a Ge dangling bond (backed by three Ge) near the interface of GeO2 on Ge(001), 0.9 Å into the Ge from interface 1, total charge +1, reaction: Ge-H + H in a bond of the channel → bare Ge + H2 by HISS (remark: one path at one site in one model; an end point may not be fully relaxed; the path dips below its end; not checked against measurements) -> final-state energy minus the summed energies of the lone neutral dangling bond, gas-phase H<sub>2</sub> and a hole at the Ge valence band edge 0.32 eV
germanium dangling bond with two Ge neighbors and one O neighbor, near the interface between Ge(001) and Al<sub>2</sub>O<sub>3</sub>, 0.3 Å into the Ge from interface 2, the lower (001) face of Ge against Al2O3, total charge +1, reaction: Ge-H + H on an anion → bare Ge + H2 by HSE06 (remark: one path at one site in one model; the atom ends bonded to another, not bare; not checked against measurements) -> final-state energy minus the summed energies of the lone neutral dangling bond, gas-phase H<sub>2</sub> and a hole at the Ge valence band edge 0.14 eV